DFT results

| Formula | System | Theory | Remark | Most stable defect charge state with the Fermi energy at the top of the silicon valence band [e] | Charge state of lowest formation energy at the Si conduction band minimum [e] |
|---|---|---|---|---|---|
| H_i in the interfacial region of SiO2 on Si(111) | 9.0 Å deep in the Si from interface 2, bonds to 2 Si at charge +1 vs. 1 Si at charge -1 | r²SCAN | one site in one model; shallow levels aren't counted | 1 | -1 |